{"compound": "hafnon (HfSiO4)", "system": "phosphorus dopant on a silicon site, charge 0, spin 1/2, about C2 symmetry, nucleus: Hf with 8 O at 2.11 to 2.27 Å, 3.5 Å from the atom with the most spin, mean of 2 alike", "method": "DD-PBE0 on HSE06 geometries", "remark": "this charge is never the stable one", "net spin within the atom's Voronoi cell [electrons]": 0.006}
{"compound": "α-quartz SiO2", "system": "carbon dopant on a silicon site adjacent to a tin dopant on a silicon site, charge +1, spin 1/2, about C1 symmetry, nucleus: Sn with 4 O at 1.88 to 1.99 Å, part of the defect, 3.41 Å from the atom with the most spin", "method": "PBEsol on HSE06 geometries", "net spin within the atom's Voronoi cell [electrons]": 0.000}
{"compound": "baddeleyite-type HfO2", "system": "fluorine in an interstitial position adjacent to hydrogen in an interstitial position, charge +1, spin 1/2, about C1 symmetry, nucleus: Hf with 7 O at 2.07 to 2.20 Å, 2.17 Å from the atom with the most spin", "method": "DD-PBE0 on HSE06 geometries", "net spin within the atom's Voronoi cell [electrons]": -0.015}
{"compound": "diamond cubic Si", "space_group": "Fd-3m", "system": "interstitial N next to interstitial O, charge 0, spin 1/2, about Cs symmetry, nucleus: Si with 1 O at 1.64 Å, 1 N at 1.74 Å and 2 Si at 2.32 to 2.33 Å, 2.94 Å from the atom with the most spin", "method": "PBEsol on HSE06 geometries", "remark": "this charge is never the stable one", "net spin within the atom's Voronoi cell [electrons]": 0.012}
{"compound": "zinc-blende SiGe", "system": "silicon interstitial, an ordered alloy, charge -1, spin 1/2, about C1 symmetry, nucleus: Si with 1 Si at 2.35 Å and 3 Ge at 2.41 Å, 4.34 Å from the atom with the most spin", "method": "DD-PBE0 on HSE06 geometries", "remark": "the state is in doubt; probably depends on the cell's size", "net spin within the atom's Voronoi cell [electrons]": 0.034}
{"compound": "rutile SnO2", "space_group": "P42/mnm", "system": "vacancy of Sn, charge -2, spin 1, about Ci symmetry, nucleus: Sn with 6 O at 2.04 to 2.07 Å, 3.96 Å from the atom with the most spin, mean of 2 alike", "method": "DD-PBE0 on HSE06 geometries", "remark": "this charge is never the stable one", "net spin within the atom's Voronoi cell [electrons]": 0.000}
{"compound": "hexagonal La2O3", "space_group": "P-3m1", "system": "N on O's site next to a vacancy of La, charge +1, spin 1/2, on the O site with 4 La at a mean 2.39 Å, about C1 symmetry, nucleus: La with 7 O at 2.35 to 2.61 Å and 1 N at 2.96 Å, 2.96 Å from the atom with the most spin", "method": "DD-PBE0 on HSE06 geometries", "net spin within the atom's Voronoi cell [electrons]": 0.003}
{"compound": "zinc-blende InP", "space_group": "F-43m", "system": "vacancy of In next to a vacancy of P, charge -1, spin 1/2, about C3v symmetry, nucleus: P with 4 In at 2.53 to 2.61 Å, 2.53 Å from the atom with the most spin, mean of 6 alike", "method": "r²SCAN on HSE06 geometries", "remark": "this charge is never the stable one", "net spin within the atom's Voronoi cell [electrons]": 0.020}
{"compound": "α-Al2O3", "space_group": "#167", "system": "lanthanum dopant on an aluminum site, charge +2, spin 1, about C1 symmetry, nucleus: Al with 6 O at 1.84 to 1.98 Å, 1.88 Å from the atom with the most spin", "method": "HSE06", "net spin within the atom's Voronoi cell [electrons]": -0.005, "atomic s spin population ρs (PAW sphere) [electrons]": -0.002, "PAW-sphere p spin population of the atom [electrons]": -0.003, "integrated d spin density inside the atomic PAW sphere [electrons]": -0.001}
{"compound": "β-Si3N4", "system": "carbon dopant on a silicon site adjacent to the nitrogen vacancy, charge -2, spin 1/2, on the N site with 3 Si at a mean 1.74 Å, about C1 symmetry, nucleus: Si with 4 N at 1.72 to 1.77 Å, 3.05 Å from the atom with the most spin", "method": "r²SCAN on HSE06 geometries", "net spin within the atom's Voronoi cell [electrons]": 0.021}
{"compound": "4H-SiC", "system": "germanium dopant on a silicon site adjacent to the carbon vacancy, 4H polytype, charge -1, spin 1/2, on the hexagonal site of C and the hexagonal site of Si, about C1 symmetry, nucleus: Si with 3 C at 1.91 to 2.02 Å and 1 Si at 2.56 Å, 2.96 Å from the atom with the most spin", "method": "DD-PBE0 on HSE06 geometries", "net spin within the atom's Voronoi cell [electrons]": 0.075}
{"compound": "Si2N2O", "space_group": "#36", "system": "aluminum dopant on a silicon site adjacent to hydrogen in an interstitial position, charge -1, spin 1/2, about C1 symmetry, nucleus: Si with 1 O at 1.62 Å and 3 N at 1.71 to 1.73 Å, 2.89 Å from the atom with the most spin", "method": "r²SCAN on HSE06 geometries", "remark": "this charge is never the stable one", "net spin within the atom's Voronoi cell [electrons]": -0.001}
{"compound": "ZrSiO4", "space_group": "I41/amd", "system": "vacancy of Zr, charge +1, spin 1/2, about C1 symmetry, nucleus: Zr with 8 O at 2.00 to 2.38 Å, 2.38 Å from the atom with the most spin", "method": "PBEsol on HSE06 geometries", "remark": "the state is in doubt", "net spin within the atom's Voronoi cell [electrons]": -0.009}
{"compound": "m-ZrO2", "system": "copper dopant on a zirconium site, charge 0, spin 1/2, about C1 symmetry, nucleus: Zr with 7 O at 2.04 to 2.27 Å, 4.74 Å from the atom with the most spin", "method": "HSE06", "net spin within the atom's Voronoi cell [electrons]": 0.001}
{"compound": "bixbyite Y2O3", "system": "oxygen interstitial, charge -1, spin 1/2, about C1 symmetry, nucleus: Y with 7 O at 2.29 to 2.40 Å, 2.36 Å from the atom with the most spin", "method": "PBEsol on HSE06 geometries", "remark": "this charge is never the stable one", "net spin within the atom's Voronoi cell [electrons]": -0.003}
{"compound": "GaP", "system": "gallium vacancy adjacent to the phosphorus vacancy, charge +1, spin 1/2, about Cs symmetry, nucleus: Ga with 4 P at 2.35 to 2.38 Å, 2.35 Å from the atom with the most spin", "method": "r²SCAN on HSE06 geometries", "net spin within the atom's Voronoi cell [electrons]": 0.003}
{"compound": "GaAs", "system": "chlorine dopant on an arsenic site, charge +1, spin 1/2, about C3v symmetry, nucleus: Ga with 4 As at 2.45 Å, 4.0 Å from the atom with the most spin, mean of 3 alike", "method": "DD-PBE0 on HSE06 geometries", "remark": "this charge is never the stable one", "net spin within the atom's Voronoi cell [electrons]": 0.028}
{"compound": "HfZrO4", "space_group": "Pc", "system": "vacancy of Hf, polar orthorhombic phase, Hf and Zr in alternate (001) planes, charge -3, spin 1/2, about C1 symmetry, nucleus: Hf with 7 O at 2.02 to 2.24 Å, 2.11 Å from the atom with the most spin", "method": "r²SCAN on HSE06 geometries", "remark": "this charge is never the stable one", "net spin within the atom's Voronoi cell [electrons]": -0.012}
{"compound": "rutile (TiO2)", "system": "copper dopant on a titanium site, charge 0, spin 3/2, about C1 symmetry, nucleus: Ti with 6 O at 1.88 to 2.10 Å, 3.49 Å from the atom with the most spin", "method": "HSE06", "remark": "a lower, rearranged state exists", "net spin within the atom's Voronoi cell [electrons]": 0.000, "PAW-sphere p spin population of the atom [electrons]": 0.001}
{"compound": "wurtzite ZnO", "space_group": "P63mc", "system": "Au on Zn's site, charge +2, spin 1/2, about Cs symmetry, nucleus: Au with 5 O at 2.01 to 2.31 Å, part of the defect, 2.31 Å from the atom with the most spin", "method": "r²SCAN on HSE06 geometries", "net spin within the atom's Voronoi cell [electrons]": 0.178}